According to r2SCAN, the (101̄0) surface of trigonal Cu-Al compound Cu₂Al [P3̄m1, No. 164] (7.1 Å film) (remark: doubtful: the cells may differ in a second way, such as a distortion that only some of them made, so their differences needn't come from the stated change) has a surface energy of 1.55 J/m².
According to PBEsol+D3, a neutral Cd self-interstitial (Cdᵢ) in monoclinic Mg₂CdZn₃S₆ (magnesium cadmium zinc sulfide) [Cm, No. 8] (24-atom cell, from the pure elements) (remark: doubtful: it includes the strain energy of another functional's geometry) has a defect formation energy of 2.59 eV.
At the r2SCAN level, cubic molybdenum monocarbide [Fm3̄m, No. 225] shows a lattice constant a of 4.365 Å, a density of 8.623 g/cm³, a mean distance to the nearest neighbour of 2.182 Å and a mean distance from Mo to its 6 nearest neighbours of 2.182 Å. Experimentally, it has a = 4.28 Å (face-centred cubic, quenched from Mo-C melt, alongside Mo2C) and a density of 9.15 g/cm³ (fcc).
At the r2SCAN level, a neutral Zn vacancy in Y3Zn2Ga [P-3m1] (36-atom cell) shows a density of states within about 0.4 eV of the Fermi level of 0.713 states/eV per atom.
According to vdW-DF-C09, the (001) surface of monoclinic Nb-V-Ga compound NbV₂Ga₂ [C2/m, No. 12] (9.7 Å film) has a density of states within about 0.2 eV of the Fermi level of 0.899 states/eV per atom, a spin polarisation near the Fermi level of 25.51 % and a largest spin moment on one atom of 2.341 μB.
At the r2SCAN level, the (010) surface of monoclinic Ca-Pd-Au compound Ca₂PdAu [P2₁/m, No. 11] (6.7 Å film) shows a surface energy of 0.89 J/m².
According to r²SCAN+SOC, neutral H in an interstitial position (Hᵢ) in triclinic Ba-Mg-In compound Ba₅Mg₄In₄ [P1̄, No. 2] (26-atom cell, from the pure elements) (remark: doubtful: it includes the strain energy of another functional's geometry) has a defect formation energy of -0.78 eV.
According to SevenNet-l3i5 (machine-learned potential), a neutral Pd-on-In antisite (14-fold site) in CaPd6In6 [C2/m] (26-atom cell, from the pure elements) has a defect formation energy of 0.16 eV.
At the DSH level, a neutral N vacancy (next to 1 S and 1 V) in VS2N3Cl2 [P-1] (32-atom cell) shows a calculated widest gap near the Fermi level of 2.257 eV, a calculated gap between filled and empty levels of 2.257 eV, a net spin moment of the cell of 1 μB and a largest spin moment on one atom of 1.445 μB.
According to r2SCAN, a slab cut parallel to the (010) plane of Nb-W compound NbW (about 11 Å thick ({100} on the underlying cubic axes)) has a work function of 3.89 eV.
At the HSE06 level, the (001) surface of ScTi3 [Pmmn] (5.2 Å film) (remark: doubtful: it includes the strain energy of another functional's geometry) shows a surface energy of 1.72 J/m².
At the r²SCAN-L level, rhombohedral Mg-Sc-Pd-Cu compound MgSc₄PdCu₂ [R3̄m, No. 166] shows a density of states within about 0.4 eV of the Fermi level of 0.826 states/eV per atom.
According to r2SCAN, neutral Ar in an interstitial position (Arᵢ) in orthorhombic Cu₂SiSe₃ [Imm2, No. 44] (30-atom cell) has a density of states within about 0.4 eV of the Fermi level of 0.105 states/eV per atom.
At the optPBE-vdW level, a 2D sheet of monoclinic HfTa₂Te₆ (hafnium tantalum telluride) [C2/m, No. 12] (1 layer) shows a work function of 4.78 eV.
According to r²SCAN+D3(BJ)-ATM+SOC, tetragonal HfNbTi₃C₅ (hafnium niobium titanium carbide) [I4mm, No. 107] has a density of states within about 0.2 eV of the Fermi level of 0.209 states/eV per atom.
At the MS-PBEl level, a neutral Mo-on-Te antisite (site 1 of 2) in ZrMo3S6Te2 [P3m1] (36-atom cell, from the pure elements) (remark: doubtful: it includes the strain energy of another functional's geometry) shows a defect formation energy of 3.99 eV.